surface-fluorinated monoclinic HfO2(001) bearing 7.6 bridging fluorine atoms per square nanometer, surface Hf atom (bonded to 4 O and 2 F, and to Cl of the adsorbate; 1.1 Å below the adsorbate-free surface's top heavy atom) beside intact adsorbed TiCl4, adsorption density 0.95 nm⁻² / HSE06 ΔSCF on r2SCAN+rVV10 geometries (remark: its lab check passed, but had no case like this; one of several forms of this termination; the surface is metastable, as it has a lower form; its calibration, in a metal, may not carry over; less sure for a transition metal in a compound) / BE(Hf 4f7/2) relative to E_vac of the surface prior to adsorption (single-line experimental calibration): 23.12 eV